elemental silicon, Ge_Si-C_i associate, charge -1, Cs symmetry, local vibrational mode: the 2nd highest of 2 | HSE06 at r²SCAN's lattice | harmonic frequency calculated in the 64-atom host supercell with one k-point: 872 cm^-1